Cu<sub>2</sub>F<sub>12</sub>Mg (P-4m2, tetragonal), at 1 gigapascals; rev-vdW-DF2 (remark: doubtful: the gap is so narrow that the bands may be inverted); CBM effective mass 0.68 mₑ
HfZrZn4 (Immm); DFT (LDA); density of states within about 0.2 eV of the Fermi energy 0.706 states/eV per atom
Cs2InBiI6 (R-3); TASK; CBM effective mass 0.23 mₑ
PtCo3Ni (R3m), +1.5% uniaxial strain along [010]; HSEsol; cell volume per atom 12.3 Å^3/atom
AlGa<sub>2</sub>InP<sub>4</sub> (P-42m, tetragonal); hybrid DFT (HSE06); computed E<sub>g</sub>^dir 2.250 eV
Co<sub>2</sub>FeNi<sub>2</sub> (R3m, rhombohedral), +1.5% biaxial strain parallel to (0001); MEAM (force field); E<sub>strain</sub> 5.297 meV/atom; half-trace of the in-plane stress tensor (compression negative) 4.881 GPa
AgIn<sub>2</sub>NiPd<sub>2</sub> (P3m1, trigonal), -2% biaxial strain parallel to (11-20); DFT (PBEsol); computed VBM–CBM gap 0.00 eV
Se<sub>3</sub>SnTe<sub>5</sub>Ti<sub>3</sub> (P3m1, trigonal); r2SCAN+rVV10; density of states within about 0.4 eV of the Fermi energy 0.500 states/eV per atom
hcp Mg (P63/mmc), +3% biaxial strain in the (0001) plane, other dimensions held; DFT (PBEsol); wavenumber of the lowest-lying optical phonon at the Brillouin zone centre (negative if imaginary) 124.5 cm⁻¹
Ba2MnP2O8 (C2/m); HISS; CBM effective mass 0.83 mₑ
O<sub>8</sub>Pb<sub>2</sub>Si<sub>3</sub> (C2/m, monoclinic); hybrid DFT (HSE06); ΔH<sub>f</sub> -2.28 eV/atom
Cu<sub>5</sub>PtTi<sub>4</sub> (P3m1, trigonal); MACE-MPA-0 (machine-learned potential); bulk elastic modulus 125 GPa
Co<sub>2</sub>FeNiPt<sub>4</sub> (P2/m, monoclinic), (100)-plane biaxial strain: +1%, cell clamped out of plane; N12; total magnetic moment per atom 1.06 Bohr magnetons per atom
CrP<sub>4</sub>V<sub>3</sub> (Pm, monoclinic), (001)-plane biaxial strain: +2%, cell clamped out of plane; vdW-DF-cx; density of states within about 0.2 eV of the Fermi energy 0.553 states/eV per atom
silicon(IV) oxide (SiO<sub>2</sub>) (P1, triclinic), +2% uniaxial deformation along [100], cell otherwise fixed; hybrid DFT (HSE06); computed VBM–CBM gap 7.50 eV; vs observed: unstrained SiO2 (quartz, P3121): band gap 9.0 eV (approximate)
Ag3CuTl4Te8 (P-4); DFT (LDA) (remark: doubtful: it includes the strain energy of another functional's geometry); ΔH<sub>f</sub> -0.04 eV/atom
Mn<sub>2</sub>PtTi (P4/mmm, tetragonal), ↑↑ spin arrangement; DFT (PBEsol); cell volume per atom 13.2 Å^3/atom
MnSbSe<sub>5</sub> (P2<sub>1</sub>/m, monoclinic); hybrid DFT (HSE06); computed VBM–CBM gap 0.00 eV
ordered Ga<sub>0.5</sub>Al<sub>0.5</sub>P (Cm, monoclinic); DFT (r2SCAN); crystal density 3.232 g/cm³; average distance from each atom to its closest neighbor 2.361 Å; unit-cell parameter a 14.33 Å; cell length b 3.853 Å; unit-cell edge length c 9.205 Å; lattice parameter β (conventional cell) 105.8 degrees
Ca<sub>3</sub>N<sub>6</sub>W<sub>2</sub> (I4/mmm, tetragonal), +1% biaxial strain parallel to (001); DFT (PBEsol); density of states within about 0.4 eV of the Fermi energy 0.093 states/eV per atom; E<sub>strain</sub> 2.750 meV/atom; half-trace of the in-plane stress tensor (compression negative) 3.511 GPa
Y3TiCo8 (R3m), at 5 GPa; OFR2 (remark: doubtful: the average over energy may be far from the value at the Fermi level itself, and can even change the other way); density of states within about 0.4 eV of the Fermi energy 1.030 states/eV per atom
MgSnSe2 (P4/nmm); hybrid DFT (HSE06) (remark: doubtful); strong optical absorption onset E<sub>onset</sub> at 10 μm⁻¹ 1.038 eV; extinction coefficient k at 589 nm 2.227
As<sub>2</sub>Se<sub>6</sub>Sn<sub>3</sub> (P-31m, trigonal); MACE-MPA-0 (machine-learned potential) (remark: without LO-TO splitting); top zone-centre optical mode 187 cm⁻¹
BaCo<sub>2</sub>O<sub>6</sub>Sr (P-6m2, hexagonal); revTPSS (remark: doubtful: it includes the strain energy of another functional's geometry); ΔH<sub>f</sub> -1.85 eV/atom